DFT results

Compound & Space group & System & Theory & Surface energy [J/m^2] \\
\hline
Ir3Co4 & P-1 & (010) surface, 10.4 Å film & MACE-MPA-0 (machine-learned potential) & 2.46 \\
ordered CdS$_{0.6}$Te$_{0.4}$ (11$\bar{2}$0) surface & R3m & slab thickness = 8.6 Å & HSE06 hybrid DFT & 0.23 \\